Nb2O3F3 [I213]; r²SCAN; largest site-resolved magnetic moment: 0.25 μ_B; magnetisation μ0M: 0.09 T; spin polarization ratio at the Fermi energy (absolute value): 92 %; FM stabilisation energy against the most favourable competing order: 19 meV per magnetic atom
rhombohedral barium manganate(V) (Ba₃Mn₂O₈) [R3̄m]; r2SCAN+U; largest site-resolved magnetic moment: 1.53 μ_B; magnetisation μ0M: 0.00 T; FM stabilisation energy against the most favourable competing order: -1.9 meV per magnetic atom
orthorhombic CuPdO₂ [Pmmm]; r2SCAN+U; largest site-resolved magnetic moment: 0.57 μ_B; magnetisation μ0M: 0.00 T; spin polarization ratio at the Fermi energy (absolute value): 0.00 %; FM stabilisation energy against the most favourable competing order: -23 meV per magnetic atom
monoclinic RbCrTiV₂O₈ [Cm]; r²SCAN; largest site-resolved magnetic moment: 2.32 μ_B; magnetisation μ0M: 0.00 T; FM stabilisation energy against the most favourable competing order: -1 meV per magnetic atom
tetragonal dimanganese boride [I4/mcm]; r²SCAN; largest site-resolved magnetic moment: 2.62 μ_B; magnetisation μ0M: 0.03 T; spin polarization ratio at the Fermi energy (absolute value): 39 %; FM stabilisation energy against the most favourable competing order: -277 meV per magnetic atom
HfTaCo4 [F-43m]; r²SCAN; largest site-resolved magnetic moment: 1.40 μ_B; magnetisation μ0M: 0.71 T; spin polarization ratio at the Fermi energy (absolute value): 43 %; FM stabilisation energy against the most favourable competing order: 26 meV per magnetic atom
Sr8MnGe [R3m]; r²SCAN; largest site-resolved magnetic moment: 3.92 μ_B; magnetisation μ0M: 0.11 T; spin polarization ratio at the Fermi energy (absolute value): 28 %; FM stabilisation energy against the most favourable competing order: 31 meV per magnetic atom
olivine iron germanium sulfide; r²SCAN; largest site-resolved magnetic moment: 3.39 μ_B; magnetisation μ0M: 0.00 T; FM stabilisation energy against the most favourable competing order: -84 meV per magnetic atom [experimental value: Fe2GeS4 (phase not stated): ordered moment = 3.98 μB (for Fe, 4.2 K, Fe I site)]
CdI2-type titanium dichloride; r2SCAN+rVV10 (remark: the magnetic order is undecided); largest site-resolved magnetic moment: 1.41 μ_B; magnetisation μ0M: 0.00 T
Th6Mn23-type Zr₆Fe₂₃ [Fm3̄m]; r²SCAN (remark: the magnetic order is undecided); largest site-resolved magnetic moment: 2.81 μ_B; magnetisation μ0M: 1.45 T; spin polarization ratio at the Fermi energy (absolute value): 33 %
monoclinic Y₅Ru₂O₁₂ [C2/m]; r²SCAN; largest site-resolved magnetic moment: 1.34 μ_B; magnetisation μ0M: 0.00 T; FM stabilisation energy against the most favourable competing order: -12 meV per magnetic atom
rhombohedral Sr₇CaIr₂O₁₂ [R32]; r²SCAN; largest site-resolved magnetic moment: 0.47 μ_B; magnetisation μ0M: 0.07 T; FM stabilisation energy against the most favourable competing order: 2 meV per magnetic atom
trigonal Ba₃Ru₂O₁₀ [P3]; r²SCAN (remark: the magnetic order is undecided); largest site-resolved magnetic moment: 0.43 μ_B; magnetisation μ0M: 0.08 T; FM stabilisation energy against the most favourable competing order: 0.0 meV per magnetic atom
orthorhombic MnGeO₄ [Cmmm]; r2SCAN+U; largest site-resolved magnetic moment: 2.57 μ_B; magnetisation μ0M: 0.00 T; FM stabilisation energy against the most favourable competing order: -7 meV per magnetic atom
orthorhombic CsCr₃O₈ [Pnma]; r2SCAN+U; largest site-resolved magnetic moment: 2.31 μ_B; magnetisation μ0M: 0.00 T; FM stabilisation energy against the most favourable competing order: -7 meV per magnetic atom
monoclinic Cu₆Mn₂S₅ [Cc]; r²SCAN; largest site-resolved magnetic moment: 4.11 μ_B; magnetisation μ0M: 0.00 T; FM stabilisation energy against the most favourable competing order: -143 meV per magnetic atom
elpasolite Cs₂KCrF₆; r²SCAN (remark: the magnetic order is undecided); largest site-resolved magnetic moment: 2.40 μ_B; magnetisation μ0M: 0.19 T; FM stabilisation energy against the most favourable competing order: 0.0 meV per magnetic atom
W3O5(PO4)2 [P21/c]; r2SCAN+rVV10 (remark: the magnetic order is undecided); largest site-resolved magnetic moment: 0.28 μ_B; magnetisation μ0M: 0.06 T; spin polarization ratio at the Fermi energy (absolute value): 41 %; FM stabilisation energy against the most favourable competing order: 0.0 meV per magnetic atom
orthorhombic TbReCo [Imma]; r²SCAN (remark: 4f moments left out); largest site-resolved magnetic moment: 1.58 μ_B; magnetisation μ0M: 0.00 T; spin polarization ratio at the Fermi energy (absolute value): 0.00 %; FM stabilisation energy against the most favourable competing order: -12 meV per magnetic atom
tetragonal Ca₄AgO₅ [I4/m]; r²SCAN (remark: the magnetic order is undecided); largest site-resolved magnetic moment: 0.05 μ_B; magnetisation μ0M: 0.02 T; spin polarization ratio at the Fermi energy (absolute value): 60 %; FM stabilisation energy against the most favourable competing order: 2 meV per magnetic atom
monoclinic NiAu₂GeO₄ [P2/m]; r2SCAN+U; largest site-resolved magnetic moment: 1.68 μ_B; magnetisation μ0M: 0.00 T; FM stabilisation energy against the most favourable competing order: -5 meV per magnetic atom
monoclinic copper(II) tantalate (CuTa₂O₆) [P2₁/c]; r²SCAN; largest site-resolved magnetic moment: 0.70 μ_B; magnetisation μ0M: 0.00 T; FM stabilisation energy against the most favourable competing order: -2 meV per magnetic atom
orthorhombic FeSn₂SbO₈ [Immm]; r2SCAN+U; largest site-resolved magnetic moment: 4.02 μ_B; magnetisation μ0M: 0.00 T; FM stabilisation energy against the most favourable competing order: -19 meV per magnetic atom
tetragonal CoZn [P4/mmm]; r²SCAN (remark: the magnetic order is undecided); largest site-resolved magnetic moment: 1.49 μ_B; magnetisation μ0M: 0.67 T; spin polarization ratio at the Fermi energy (absolute value): 1 %
cubic Ti₃Sn [Pm3̄m]; r2SCAN+rVV10; largest site-resolved magnetic moment: 1.05 μ_B; magnetisation μ0M: 0.63 T; spin polarization ratio at the Fermi energy (absolute value): 53 %; FM stabilisation energy against the most favourable competing order: 12 meV per magnetic atom
GdB3O6 [C2/c]; r²SCAN (remark: the magnetic order is undecided); largest site-resolved magnetic moment: 6.88 μ_B; magnetisation μ0M: 0.83 T; FM stabilisation energy against the most favourable competing order: 0.0 meV per magnetic atom
monoclinic NiAlO₂ [P2₁/m]; r2SCAN+U; largest site-resolved magnetic moment: 0.96 μ_B; magnetisation μ0M: 0.00 T; FM stabilisation energy against the most favourable competing order: -26 meV per magnetic atom
tetragonal FeSnSb [P4/mbm]; r²SCAN; largest site-resolved magnetic moment: 2.73 μ_B; magnetisation μ0M: 0.48 T; spin polarization ratio at the Fermi energy (absolute value): 17 %; FM stabilisation energy against the most favourable competing order: 48 meV per magnetic atom
Ba6SrNi2O9 [I4mm]; r2SCAN+U; largest site-resolved magnetic moment: 1.62 μ_B; magnetisation μ0M: 0.00 T; FM stabilisation energy against the most favourable competing order: -17 meV per magnetic atom
trigonal Nb₂V [P3̄m1]; r2SCAN+D4; largest site-resolved magnetic moment: 1.36 μ_B; magnetisation μ0M: 0.22 T; spin polarization ratio at the Fermi energy (absolute value): 5 %; FM stabilisation energy against the most favourable competing order: 48 meV per magnetic atom
TiW2O6 [P42/mnm]; r2SCAN+U; largest site-resolved magnetic moment: 0.92 μ_B; magnetisation μ0M: 0.00 T; FM stabilisation energy against the most favourable competing order: -46 meV per magnetic atom
tetragonal Mn₃Co₂ [I4/mmm]; r²SCAN; largest site-resolved magnetic moment: 3.31 μ_B; magnetisation μ0M: 0.00 T; spin polarization ratio at the Fermi energy (absolute value): 0.00 %; FM stabilisation energy against the most favourable competing order: -109 meV per magnetic atom